Simulation summary

Crystal  Symmetry  Functional  Calculated lowest direct band-gap energy E_dir [eV]  Harmonic mean of the directional hole effective masses [m_0]
titanium tin platinum sulfide TiSnPtS6  R3, No. 146  HSE06+D3  1.841  1.005